Calculated properties

amorphous indium zinc oxide with an atomic In:Zn ratio of 2:1, O atom (bonded to 3 In; 2.11 Å from the defect) at interstitial H (charge -1; as a hydroxyl; nearest metals Zn at 2.4 Å, Zn at 2.7 Å, Zn at 2.7 Å, In at 2.8 Å and In at 2.9 Å) by HSE06 on r2SCAN geometries (remark: such values missed their lab check; a learned potential made the glass; it may ionize in a larger cell; metals trap two of the electrons, and in HSE06 such forms are almost never as stable as charge +1; includes a lasting rearrangement of the glass) -> ¹⁷O quadrupolar coupling constant C_Q 5.04 MHz
a-In–Ga–Zn–O with cation ratio In:Ga:Zn = 1:4:1, O atom (bonded to 3 Ga; 3.02 Å from the defect) at an O vacancy holding two H (charge 0; as two H on metals; the missing O was bonded to 1 In, 1 Ga and 1 Zn; nearest metals Zn at 2.1 Å, Ga at 2.2 Å, In at 2.6 Å, Ga at 2.8 Å and Zn at 3.1 Å) by r2SCAN (remark: such values missed their lab check; a learned potential made the glass) -> ¹⁷O quadrupolar coupling constant C_Q 3.91 MHz, EFG asymmetry parameter η 0.86